gaseous ReH3⁻, quartet, anion of: rhenium trihydride by ωB97X-D3(BJ) (remark: the ion may have a lower form) => ω_1 (harmonic, 6 modes in ascending order) 368 1/cm, ω_2 (harmonic, 6 modes in ascending order) 468 1/cm, ω_3 (harmonic, 6 modes in ascending order) 791 1/cm, ω_4 (harmonic, 6 modes in ascending order) 1561 1/cm, ω_5 (harmonic, 6 modes in ascending order) 1879 1/cm, ω_6 (harmonic, 6 modes in ascending order) 1943 1/cm
Si-Si cleavage by HF2⁻(aq) in SiGeSn modeled as the Si(SiH3)(SnH3)(OH)-SiH3 cluster, plus 3 explicit H2O, etchant conc. 1 M, proceeding associatively by LC-ωPBE-D3(BJ)/SMD//B3LYP-D4 (remark: this method missed its lab check) => Gibbs free energy of association of the separated reactants into the reactant complex at 25 °C 21.3 kJ mol⁻¹, Gibbs energy of activation Δ‡G for TS1 measured from the isolated reactants (formation of the Si-F bond, 25 °C) 58.9 kJ mol⁻¹, ΔG(separated reactants → intermediate adduct) at 25 °C 43.0 kJ mol⁻¹, G(TS2) − G(separated reactants) for Si–Si breaking with 2 H transfers at 25 °C 105.5 kJ mol⁻¹, relative free energy of the product complex (PC) at 25 °C, with the sum of the isolated reactants set to zero -63.0 kJ mol⁻¹
Hg1 P1 Pt5 [No. 123], crystal structure from r2SCAN by DFT-r2SCAN => resistivity–mean free path product for transport along a, constant-λ approximation 15.1 ×10⁻¹⁶ Ω m², (ρ₀λ)_c, constant mean free path 16.5 ×10⁻¹⁶ Ω m², ρ0λ from the directionally averaged conductivity in the constant-mean-free-path approximation 15.5 ×10⁻¹⁶ Ω m²
polar o-HfO2 with 6.25% of the cations replaced by Sc and 1.56% of the O sites left vacant as compensation, mechanically free, single SQS configuration Hf30Sc2O63, uniform polarization flip, spacer layers turn polar and polar layers turn into spacers by DFT-r2SCAN (remark: not checked against measurements; another path to the same state is lower) => barrier height for polarization switching 73.6 meV per formula unit